Computed values

Formula; Symmetry; Case; Theory; Remark; Result
NbO₄Ti; Pmma; neutral vacancy on the Nb sublattice (V_Nb), 24-atom supercell, elemental reference states; MACE-MPA-0 (machine-learned potential); -; defect formation enthalpy ΔHf 4.26 eV
RhTi₂; I4/mmm; -; r²SCAN+D3(BJ)-ATM; -; "density of states N(E) averaged over approximately EF ± 0.2 eV 0.425 states/eV per atom; avg. Fermi velocity vF 4.380 10⁵ m/s"
Mg5BeNiO8; Immm; -; MACE-MPA-0+D3(BJ) (machine-learned potential); -; incompressibility 143 GPa
PtNiAl2; I-4m2; Fe substituting for Pt, 1 in 9; r²SCAN+rVV10; -; substitution energy E_sub 1.91 eV
YWO4; C2/c; (010) surface, 10.9 Å film; DFT-PBEsol; -; surface energy γ 0.82 J/m^2
FeNi₃(11-20) slab; R-3m; slab thickness = 7.4 Å; DFT (r2SCAN); -; surface energy γ 2.42 J/m^2
Ga5AlN3As3; P31m; -; BLYP; -; density of states N(E) averaged over approximately EF ± 0.4 eV 0.130 states/eV per atom
FePt2Ni; I-4m2; (100) surface, 9.3 Å film; HISS; doubtful: it includes the strain energy of another functional's geometry; surface energy γ 1.77 J/m^2
HfCo2Ga; Fm-3m; neutral Co-on-Ga antisite, 32-atom cell; hybrid DFT (HSE06); -; "density of states N(E) averaged over approximately EF ± 0.4 eV 0.492 states/eV per atom; electron spin polarization in an energy window around EF -17.49 %; net spin magnetisation per cell 18.84 μ_B; highest spin magnetic moment among all atomic sites 2.252 μ_B"
B₂CaRh₂(010) slab; Fddd; slab thickness = 9.2 Å; DFT (r2SCAN); -; density of states N(E) averaged over approximately EF ± 0.2 eV 0.360 states/eV per atom
Po4S5O3; P-43m; -; DFT-PBEsol; doubtful: the cell and its end members may not have kept one structure; energy relative to the composition-weighted average of PoO₂ and PoS₂ in their Fm-3m forms 290.9 meV atom⁻¹
Zr2PtSi2; Immm; neutral Pt-on-Si antisite, 35-atom cell; r²SCAN+SOC; -; density of states N(E) averaged over approximately EF ± 0.4 eV 0.513 states/eV per atom
Rh₅V; -; thin (010)-oriented layer, ca. 11 Å thick, outermost rhodium exchanged for iridium; hybrid DFT (HSE06); -; calculated energy gap 0.00 eV
AlO₄W; C2/m; substitutional Bi impurity at the W site (Bi_W), 1 out of 8; hybrid DFT (HSE06); -; "calculated widest band gap in the vicinity of the Fermi level 1.068 eV; calculated occupied-unoccupied gap 0.000 eV"
AlCu₆Zn₅; C2/m; substitutional Mn impurity at the Cu site (Mn_Cu) (next to 1 Al and 7 Zn), 1 out of 18; DFT-PBEsol; -; "density of states N(E) averaged over approximately EF ± 0.4 eV 0.273 states/eV per atom; electron spin polarization in an energy window around EF -13.94 %; net spin magnetisation per cell 3.549 μ_B; highest spin magnetic moment among all atomic sites 3.212 μ_B"
Al₃Ca₃Ge₂Pd; P-62m; -; MACE-MPA-0 (machine-learned potential); -; "Voigt–Reuss–Hill shear modulus 40.79 GPa; Young's modulus (Voigt–Reuss–Hill average) 100.9 GPa; C11 104.0 GPa; C12 40.18 GPa; C13 39.89 GPa; C33 128.5 GPa"
NSSc₄(010) slab; C2/m; slab thickness = 8.4 Å; DFT (r2SCAN); -; work function Φ 3.07 eV
CuPSr(11-20) slab; P-6m2; slab thickness = 10.1 Å; hybrid DFT (HSE06); doubtful: it includes the strain energy of another functional's geometry; surface energy γ 0.92 J/m^2
Ra2PbTeO6; Fm-3m; (110) surface, 12.3 Å film; hybrid DFT (HSE06); -; "⟨dNN⟩ 2.129 Å; slab thickness d between the centres of the outermost atoms 11.27 Å; minimum nearest-neighbour distance 1.868 Å"
barium pentatitanate; P2₁/c; neutral vacancy on the Ti sublattice (V_Ti) (site 3 of 5), cell size N_atoms = 68; DD-PBE0; -; "calculated occupied-unoccupied gap 1.889 eV; net spin magnetisation per cell 2 μ_B; highest spin magnetic moment among all atomic sites 0.773 μ_B"
HfMgZr₆; P4/mmm; substitutional Mn impurity at the Zr site (Mn_Zr) (next to 4 Hf and 8 Zr), 1 out of 24; DFT-PBEsol; doubtful; net spin magnetisation per cell 3.221 μ_B
Ca₅Ga(110) slab; P4/mmm; slab thickness = 5.3 Å; DFT (r2SCAN); -; surface energy γ 0.53 J/m^2
palladium(II) chloride; -; two-dimensional crystal; DFT (r2SCAN); -; electron affinity χ 5.52 eV
BaPb₄S₅; Immm; -; DFT-PBEsol; -; volume per atom 26.9 Å³/atom